Simulation summary

With the RPA on a second structure type (on r²SCAN's orbitals), we obtain for half-Heusler RhZrSb a relative energy ΔE of the PbFCl structure type (RPA) of 212 meV/atom and an absolute RPA energy difference relative to the PbFCl-type structure of 212 meV/atom.

Calculations on SnCoNb half-Heusler with the RPA on a second structure type (on r²SCAN's orbitals) yield a relative energy ΔE of the PbFCl structure type (RPA) of 360 meV/atom and an absolute RPA energy difference relative to the PbFCl-type structure of 360 meV/atom.